First-principles data

formula  symmetry  system  functional  result
AuBaS<sub>3</sub>Y  No. 63  197Au Mössbauer parameters  DFT (r2SCAN)  ΔE<sub>Q</sub>(Au) -1.62 mm/s; zz component of the Au electric-field-gradient tensor in its principal axis system -14.0 ×10²¹ V/m²; EFG asymmetry parameter η at the Au site 0.76
Zr3Mn2Au  P4/mmm  -  r²SCAN + spin-orbit coupling  orbital moment per Mn atom (M ∥ c) -0.005 μ_B; manganese orbital moment m<sub>orb</sub> for S ∥ a 0.000 μ_B
HfPt<sub>2</sub>Ru  No. 123  -  DFT (r2SCAN)  zz component of the Hf electric-field-gradient tensor in its principal axis system 1.47 ×10²¹ V/m²; absolute value of eQV_zz/h at the hafnium nucleus 119 MHz; highest NQR transition frequency for Hf 25.6 MHz; zz component of the Ru electric-field-gradient tensor in its principal axis system -3.16 ×10²¹ V/m²
BaMnO<sub>6</sub>Ru  No. 149  -  r²SCAN + spin-orbit coupling  m<sub>L</sub>(Mn) with the spin axis along [−0.16 0 1] -0.021 μ_B; m<sub>L</sub>(Ru) with the spin axis along [−0.16 0 1] -0.043 μ_B; m<sub>orb</sub>(Mn) for M ∥ [120] -0.018 μ_B